First-principles data

ScInZnSe3 [Cmcm, #63]
functional: r2SCAN0
theoretical energy gap: 2.66 eV